First-principles data

Crystal, Space group, Method, Remark, C11 [GPa], C12 [GPa], C44 [GPa]
Ba2UCuO6, Fm-3m, GGA-PBEsol, doubtful: the cell is unstable against strain in DFT, 46.48, 155.8, 48.20